Calculated properties

Hf0.5Zr0.5O2 in the tetragonal P42/nmc phase, clamped to the polar phase's (001) plane at -2% biaxial strain, in its own lowest orientation, one quasi-random Hf16Zr16O64 cell / HSE06 on r2SCAN+rVV10 geometries (remark: not checked against measurements) / highest occupied energy level vs. that of the ferroelectric Pca2_1 film, aligned on the anions: -0.12 eV / anion-aligned conduction band edge, with the polar Pca21 film's conduction band edge as zero: 0.00 eV
polar orthorhombic (Pca21) HfO2 with Ce on 6.25% of the cation sites, clamped to the polar phase's (111) plane at +1% biaxial strain, in its own lowest orientation, one quasi-random Hf30Ce2O64 cell / HSE06 on r2SCAN+rVV10 geometries (remark: not checked against measurements) / highest occupied energy level vs. that of the ferroelectric Pca2_1 film, aligned on the anions: 0.00 eV / anion-aligned conduction band edge, with the polar Pca21 film's conduction band edge as zero: 0.00 eV